Formula  Case  Method  Remark  Forward barrier height from the neighboring reactant-side minimum to the saddle point [eV]  Reverse activation energy relative to the adjacent product-side local minimum [eV]
*CH₃C(O)CC(CH₂)O → *CH₃C(O)CC(CH)O + *H over Ir(211)  -  non-spin-polarized r2SCAN+rVV10//rev-vdW-DF2 in VASP  the same calculation in rev-vdW-DF2 missed its lab check; these minima needn't be the lowest  0.036  0.631
reaction Ti(CH3)2(Cp)* → Ti(CH3)(Cp)* + CH3* on C49-TiSi2(021)  -  non-spin-polarized r2SCAN+rVV10//rev-vdW-DF2 in VASP  the same calculation in rev-vdW-DF2 missed its lab check; these minima needn't be the lowest  0.271  0.670
the reaction NH3* + Cl* → NH2* + HCl* on γ-TiAl(110)  -  non-spin-polarized r2SCAN+rVV10//rev-vdW-DF2  the same calculation in rev-vdW-DF2 missed its lab check; these minima needn't be the lowest  1.808  0.602
the reaction MoF3* → MoF2* + F* on Mo(110)  -  non-spin-polarized r2SCAN+rVV10//rev-vdW-DF2  the same calculation in rev-vdW-DF2 missed its lab check; these minima needn't be the lowest  0.026  0.846
the reaction Me-amd* → CH3NC(CH2)NCH3* + H* on IrSi(011)  Me-amd: N,N'-dimethylacetamidinate  non-spin-polarized r2SCAN+rVV10//rev-vdW-DF2 in VASP  the same calculation in rev-vdW-DF2 missed its lab check; these minima needn't be the lowest  0.541  0.528
the reaction CH3NH* → CH2NH* + H* on CsCl-type RuSi(110)  -  non-spin-polarized r2SCAN+rVV10//rev-vdW-DF2  the same calculation in rev-vdW-DF2 missed its lab check; these minima needn't be the lowest  0.875  0.250
reaction SiH2I2* → SiHI2* + H* on tetragonal MoSi2(112)  -  non-spin-polarized r2SCAN+rVV10//rev-vdW-DF2 in VASP  the same calculation in rev-vdW-DF2 missed its lab check; these minima needn't be the lowest  0.211  1.115
reaction Ti(N(CH3)2)Cl2* → Ti(N(CH3)2)Cl* + Cl* on TiN(100)  -  non-spin-polarized r2SCAN+rVV10//rev-vdW-DF2 in VASP  the same calculation in rev-vdW-DF2 missed its lab check; these minima needn't be the lowest  0.857  0.290
splitting of CHCNC* into co-products CHC* and CN* on the (10-15) face of ruthenium  -  non-spin-polarized r2SCAN+rVV10//rev-vdW-DF2 in VASP  the same calculation in rev-vdW-DF2 missed its lab check; these minima needn't be the lowest  0.538  1.418
reaction Al(CH3)* → Al* + CH3* on Al3Sc(111)  -  non-spin-polarized r2SCAN+rVV10//rev-vdW-DF2 in VASP  the same calculation in rev-vdW-DF2 missed its lab check; these minima needn't be the lowest  1.381  1.002
the reaction HN(CH3)2* → CH3NHCH2* + H* on W(110)  -  non-spin-polarized r2SCAN+rVV10//rev-vdW-DF2 in VASP  the same calculation in rev-vdW-DF2 missed its lab check; these minima needn't be the lowest  0.585  1.040
formation of Al(CH₃)* and CH₃* from Al(CH₃)₂* on NiAl(110)  -  non-spin-polarized r2SCAN+rVV10//rev-vdW-DF2  the same calculation in rev-vdW-DF2 missed its lab check; these minima needn't be the lowest  0.358  0.096